Computed values

Crystal & Case & Method & Remark & Defect level (0/-1) above E_V of a-InGaZnO₄ [eV] & Energy from the 0/-1 transition level up to the amorphous InGaZnO₄ CBM [eV] & Defect level (0/-1) above E_V of a-SiO₂ [eV] & Energy from the 0/-1 transition level up to the amorphous SiO₂ CBM [eV] \\
\hline
Zn on Si's site near the interface of amorphous SiO2 on amorphous InGaZnO4 & 0.8 Å into the amorphous SiO2 from interface 2, at a site bonded to 4 O & HSE & one site in one model; a metastable level; includes a wider rearrangement of the stack; involves a charge at which the stack's own anions bond to each other; not converged with the cell's size; this method missed its lab check & 1.84 & 0.78 & 2.95 & 4.53 \\